crystal & symmetry & method & remark & result \\
\hline
PuVO3 & P21/c & r2SCAN+U & - & electrons per atom (filled shells, O 2p) 4.9; band centre from the valence band top (filled shells, O 2p) -4.63 eV \\
Li$_{4}$Be$_{3}$P$_{3}$O$_{12}$Cl sodalite & - & r2SCAN & - & gap slope with pressure 65.4 meV/GPa; calculated gap slope with log volume -4.79 eV; calculated least direct gap slope with log volume -4.79 eV; hydrostatic bulk modulus 73.2 GPa \\
Ta6InSb & Pm-3 & r2SCAN & - & electrons per atom (filled shells, Sb 5s) 1.4; band centre from the Fermi level (filled shells, Sb 5s) -10.88 eV; electrons per atom (filled shells, Sb 5p) 3.4; band centre from the Fermi level (filled shells, Sb 5p) -4.50 eV \\
CuGeSe$_{3}$ & C2/m, monoclinic & r2SCAN+rVV10 & - & energy of formation -0.22 eV per atom \\
CuMgSi$_{2}$P$_{4}$ & I$\bar{4}$, tetragonal & HSE06 & - & calculated band gap 0.00 eV \\
Zn$_{2}$BaSb$_{2}$ & Pnma, orthorhombic & GW (G0W0 from HSE06) & - & calculated band gap 0.41 eV \\
C$_{16}$H$_{14}$N$_{2}$O$_{10}$ & P$\bar{1}$, triclinic & r2SCAN+rVV10 & - & electron mass (at 5° from [110]) 2.4 m_e; electron mass (at 7° from [1−10]) 4.0 m_e; electron mass (at 5° from the normal to the ab plane) 18 m_e \\
Rb$_{2}$SiTe$_{2}$S & P$\bar{1}$, triclinic & r2SCAN+rVV10 & - & electron density of states mass 1.1 m_e; effective density of conduction states at 300 K 2.9e+19 per cm³; distance to the next conduction band 0.40 eV; hole mass 2.0 m_e; hole density of states mass 2.3 m_e; effective density of valence states at 300 K 8.6e+19 per cm³ \\
Mg$_{2}$SrBa$_{3}$Te$_{2}$O$_{12}$ & R3m, rhombohedral & r2SCAN & - & bulk modulus 128 GPa \\
Ba2AcAg5Se6 & C2/m & r2SCAN+rVV10 & - & electrons per atom (filled shells, Ag 4d) 9.8; band centre from the valence band top (filled shells, Ag 4d) -3.70 eV; electrons per atom (filled shells, Ba 5p) 6.0; band centre from the valence band top (filled shells, Ba 5p) -13.00 eV; electrons per atom (filled shells, Ac 6d) 2.0; electrons per atom (filled shells, Ac 5f) 0.5 \\
Ni$_{2}$NbZrGe$_{4}$ & P4mm, tetragonal & r2SCAN & metallic, and in good metals electrons carry most of the heat & bulk over shear modulus 1.59; longitudinal sound speed 5.84 km/s; transverse sound speed 3.42 km/s; mean sound speed 3.79 km/s; Debye temperature 453 K; minimum lattice thermal conductivity 1.1 W/(m K) \\
AuPd$_{8}$Y$_{3}$ & R3m, rhombohedral & r2SCAN & - & reflectance (450 nm) 57 %; reflectance (550 nm) 56 %; reflectance (633 nm) 52 %; reflectance (650 nm) 52 % \\
CuMnZr$_{4}$ & P4/mcc, tetragonal & r2SCAN & - & energy of formation -0.05 eV per atom \\
MnZnTeO$_{6}$ & P$\bar{3}$1c, trigonal & r2SCAN+U shifted to the HSE06 gap & - & refractive index at long wavelengths 2.17; electronic permittivity 4.71; refractive index at 589 nm 2.25; birefringence at long wavelengths 0.172; birefringence at 589 nm 0.195; Abbe number 20 \\
Au$_{4}$La$_{3}$Sr & P4/mmm, tetragonal & r2SCAN & - & mean interband ε2 from 800 to 2500 nm 24 \\
Au$_{4}$Ag$_{3}$Pd$_{4}$ & Immm, orthorhombic & r2SCAN & - & mean Bader basin volume (Pd) 15.8 Å³; mean Bader basin volume (Ag) 15.4 Å³; mean Bader basin volume (Au) 18.4 Å³ \\